Computed values

Q: What does DFT-PBE give for caustic soda (NaOH) (P6_3/m)?
A: The bulk elastic modulus is 18 GPa.

Q: What does DFT-r2SCAN give for ScBeSi (P6_3/mmc)?
A: The bulk elastic modulus is 105 GPa.

Q: What does DFT-r2SCAN give for HfCuSi2 (P4/nmm)?
A: The bulk elastic modulus is 143 GPa.

Task: estimate the DFT-r2SCAN result for MoMnP (Pnma).
Answer: bulk elastic modulus 200 GPa

Q: What does r2SCAN+rVV10 give for actinium(III) fluoride (AcF3) (P6_3/mmc)?
A: The bulk elastic modulus is 115 GPa.

Q: What does r2SCAN+rVV10 give for KNaBiAs (P2_1/c)?
A: The bulk elastic modulus is 19 GPa.

Task: estimate the DFT-r2SCAN result for EuMn2B6 (Immm).
Answer: bulk elastic modulus 186 GPa

Q: What does DFT-r2SCAN give for LaLuAl2O6 (Pmc2_1)?
A: The bulk elastic modulus is 203 GPa.